Fe$_{4}$Pt$_{3}$Pd$_{2}$ [C2/m] by r2SCAN+rVV10 → total magnetic moment per atom 1.62 Bohr magnetons per atom
Ba2IrCuO6 [I4/m] by N12 (remark: doubtful) → total magnetic moment per atom 0.34 Bohr magnetons per atom
Ba$_{2}$EuReO$_{6}$ [Fm$\bar{3}$m], (1 1 0) surface plane, 8.9 Å film by GGA-PBEsol (remark: not the ground state) → total magnetic moment per atom 0.76 Bohr magnetons per atom
LaCoNiAs$_{2}$ [I$\bar{4}$m2], (1 0 0) surface plane, 8.1 Å film by GGA-PBEsol → total magnetic moment per atom 0.10 Bohr magnetons per atom
RuSn [Cmmm] by HSE → total magnetic moment per atom 0.37 Bohr magnetons per atom
V$_{2}$CrS$_{6}$ [C2/m] by GAM → total magnetic moment per atom 0.45 Bohr magnetons per atom
NpI$_{3}$ [P6$_{3}$/m] by PBEsol+SOC (remark: not the ground state) → total magnetic moment per atom 0.93 Bohr magnetons per atom
Co3Pt4Ni2 [C2/m] by HISS → total magnetic moment per atom 1.08 Bohr magnetons per atom
Sr$_{2}$CaRuO$_{6}$ [Fm$\bar{3}$m] by GGA-PBEsol (remark: not the ground state) → total magnetic moment per atom 0.19 Bohr magnetons per atom
SrCoNiP2 [I-4m2] by HSEsol → total magnetic moment per atom 0.37 Bohr magnetons per atom
CoPdNi [C2/m] by r²SCAN → total magnetic moment per atom 1.02 Bohr magnetons per atom
CoPdNi$_{2}$ [P3m1], (11$\bar{2}$0) surface plane, 5.1 Å film by GGA-PBEsol → total magnetic moment per atom 0.89 Bohr magnetons per atom
V$_{2}$CrCo [P4/mmm] by GGA-PBEsol → total magnetic moment per atom 0.20 Bohr magnetons per atom
UPO$_{4}$Cl [Cmcm], (0 0 1) surface plane, 3.5 Å film by PBEsol+SOC (remark: doubtful: differences from other cells or methods may come from unequal k-meshes, smearings or other settings) → total magnetic moment per atom 0.23 Bohr magnetons per atom
NpPt [Cmcm], (0 1 0) surface plane, 5.1 Å film by GGA-PBEsol → total magnetic moment per atom 2.10 Bohr magnetons per atom
Mg$_{2}$FeGa$_{3}$ [P6$_{3}$/mmc], (10$\bar{1}$0) surface plane, 13.5 Å film by HSE03 → total magnetic moment per atom 0.38 Bohr magnetons per atom
Fe4Cu2Al3Ga3 [I4/mmm] by BEEF-vdW → total magnetic moment per atom 0.00 Bohr magnetons per atom
BaCa3Pd, (10-10) film, about 14 Å thick (on the ordered crystal's own axes), with Eu for the outermost Ba by GGA-PBEsol → total magnetic moment per atom 0.78 Bohr magnetons per atom
Mn$_{2}$IrN [P$\bar{6}$m2], (11$\bar{2}$0) surface plane, 6.6 Å film by GGA-PBEsol (remark: doubtful) → total magnetic moment per atom 0.51 Bohr magnetons per atom
CrAl$_{2}$ [I4$_{1}$/amd], (0 0 1) surface plane, 17.3 Å film by HSE → total magnetic moment per atom 1.14 Bohr magnetons per atom
Y2FeGa6, (111) film, about 15 Å thick (on the ordered crystal's own axes) by GGA-PBEsol → total magnetic moment per atom 0.21 Bohr magnetons per atom
HoAuPb [F-43m], (110) surface, 4.8 Å film by r²SCAN → total magnetic moment per atom 1.28 Bohr magnetons per atom
KFeCl$_{3}$ [C2/m] by DFT-LDA → total magnetic moment per atom 0.80 Bohr magnetons per atom
TiCoNiCu, (110) film, about 8 Å thick by GGA-PBEsol → total magnetic moment per atom 0.09 Bohr magnetons per atom
MnFe$_{3}$PtPd [Pmm2], (1 1 0) surface plane, 8.5 Å film by r²SCAN → total magnetic moment per atom 2.32 Bohr magnetons per atom
MnNi$_{2}$S$_{6}$ [C2/m] by HSE → total magnetic moment per atom 0.33 Bohr magnetons per atom
CoAu$_{5}$ [P4/mmm], (1 1 0) surface plane, 8.1 Å film by r²SCAN → total magnetic moment per atom 0.36 Bohr magnetons per atom
VSnO4 [I41md], (100) surface, 9.8 Å film by HSE03 → total magnetic moment per atom 0.17 Bohr magnetons per atom
UNI [P4/nmm], isolated sheet, 1 layer by LDA+U → total magnetic moment per atom 0.67 Bohr magnetons per atom
ScMnGe [I4/mmm], (0 0 1) surface plane, 13.4 Å film by HSE (remark: doubtful: the cells may be in different spin or electronic states, so their differences needn't come from the stated change) → total magnetic moment per atom 1.19 Bohr magnetons per atom
FeCo3Ni3 [R3m], (11-20) surface, 6.1 Å film by GGA-PBEsol → total magnetic moment per atom 1.45 Bohr magnetons per atom
Mg$_{4}$CeNdSi$_{4}$ [I4/mmm] by GGA-PBEsol → total magnetic moment per atom 0.40 Bohr magnetons per atom